Simulation summary

DFT (LDA) run on 8-layer MoS₂ with AbA BcB CaC AbA BcB CaC AbA BcB stacking, site letters run upward through the stack, cations lowercase and anions uppercase (remark: not checked against measurements) finished: out-of-plane distance between the interfacial atomic planes of layers 7 and 8 from the bottom = 2.894 Å